* Hf2ZrSe4Te2 (C2/m), 2D form, 1 layer: PBE+D3(BJ) work function 4.9 eV
* CoNiAl2, slab model of the (110) surface, about 10 Å thick: DFT (PBE) work function 4.8 eV
* Al2AsSb (R3m), (11-20) surface, 10.5 Å film: DFT (PBEsol) ionization potential 5.0 eV
* rocksalt lanthanum antimonide (Fm-3m), Hf_La defect, 1 in 16: DFT (PBE) density of states within about 0.4 eV of the Fermi level 0.199 states/eV per atom
* HfS2 (hafnium disulfide) (P63mc), 2D form, 4 layers: r2SCAN+rVV10 (remark: doubtful) electron affinity 5.2 eV
* Ti2MnB6 (R-3m): r2SCAN+rVV10 (remark: doubtful) volume 8 Å³ per atom
* ordered Si0.5Ge2.5N4 (I-4): DFT (PBE) volume 11 Å³ per atom
* TiVO4(100) surface (Cmmm), 9.8 Å film: DFT (PBE) work function 6.0 eV
* GaAlSe3(010) surface (Cm), 5.7 Å film: HSE06@PBE electron affinity 4.1 eV
* MgZn4S5 (Imm2), (100) surface, 7.6 Å film: DFT (r2SCAN) surface energy 0.6 J/m²
* Ru4GeSi3 (R3), Bi substituting for Si, 1 in 12: DFT (PBEsol) lattice constant a 6.752 Å, lattice constant c 8.319 Å, mean distance from the doped site to its 13 nearest neighbours 2.850 Å, change in volume per atom 3.174 %
* TiNiGe(100) surface (Pnma), 6.1 Å film: DFT (PBE) calculated band gap 0.0 eV
* Li2AgF4 (C2/c), Mg_Li defect (site 1 of 2), 12.5% Mg: DFT (PBE) (remark: doubtful: the average over energy may be far from the value at the Fermi level itself, and can even change the other way) density of states within about 0.4 eV of the Fermi level 0.360 states/eV per atom
* SiSe2 (Ibam), Cl substituting for Se, 25% Cl: HSE06@PBE calculated gap between filled and empty levels 1.142 eV, net spin moment of the cell 1 μB, largest spin moment on one atom 0.226 μB
* BeZnTa6Ga2 (Amm2): PET-OMat-S (machine-learned potential) formation energy -0.2 eV per atom
* MnP2SnS6 (C2), 2D form, 1 layer: rev-vdW-DF2 ionization potential 5.7 eV
* LiC(010) surface (Immm), 4.8 Å film: DFT (PBEsol) electron affinity 2.6 eV
* ordered Sn0.125Si0.875 (P3m1), neutral v_Si defect (site 6 of 7), 32-atom cell, Sn-rich: SevenNet-0 (machine-learned potential) formation energy 0.4 eV
* Sc2O3 (scandia) (C2/m), (100) surface plane, 22.6 Å film: PW91 (remark: doubtful: it includes the strain energy of another functional's geometry) surface energy 1.0 J/m²
* TiNiSi2(100) surface (Pmn21), 3.8 Å film: DFT (LDA) work function 4.7 eV
* TaMoIr2Si2 (Pmc21): DFT (PBEsol) density of states within about 0.4 eV of the Fermi level 0.502 states/eV per atom, spin polarisation near the Fermi level 0.84 %, largest spin moment on one atom 0.335 μB
* TiMoAl4 (Amm2): DFT (r2SCAN) lattice constant a 3.907 Å, lattice constant b 3.874 Å, lattice constant c 12.11 Å
* ZrOS (zirconium oxysulfide) (P213): mBJ calculated widest gap near the Fermi level 3.221 eV, calculated gap between filled and empty levels 3.221 eV
* HfTiN (Cmmm), (010) surface, 3.7 Å film: DFT (r2SCAN) surface energy 2.7 J/m²
* Ru2PtNi(110) surface (P4mm), 7.6 Å film: DFT (r2SCAN) density of states within about 0.2 eV of the Fermi level 1.280 states/eV per atom
* BiInS3(010) surface (P21/m), 7.7 Å film: optB88-vdW electron affinity 4.0 eV
* Hf2Zr4CN5 (C2/m): WC (remark: doubtful: it includes the strain energy of another functional's geometry) formation energy -2.0 eV per atom
* bismuthinite (Bi2S3) (Pnma), sheet, 1 layer: r2SCAN+D3(BJ) electron affinity 4.3 eV
* K2RbCl3 (I4/mmm), S_Cl defect (next to 2 K and 4 Rb), 1 in 15: DFT (PBEsol) net spin moment of the cell 1 μB
* KAgSb2S4 (C2), (100) surface, 17.1 Å film: PBE+D4 electron affinity 3.7 eV
* ordered TaW0.5Mo0.5C2 (C2): DFT (r2SCAN) lattice constant a 5.705 Å, lattice constant b 10.32 Å, lattice constant c 2.970 Å
* Sn2SiGe3 (P3m1), neutral Ge interstitial, 24-atom cell: DFT (PBEsol) density of states within about 0.4 eV of the Fermi level 0.223 states/eV per atom